Calculated properties

Crystal & Symmetry & Case & Method & Remark & Result \\
\hline
hexagonal niobium phosphide & P-6m2, hexagonal & -0.75% biaxial strain in the (0001) plane & PET-MAD-S 1.6 (machine-learned potential) & - & volume 15.8 Å³/atom \\
scheelite-type silver perrhenate & - & - & WC & doubtful & hole mass (harmonic mean over directions) 2.026 m_e \\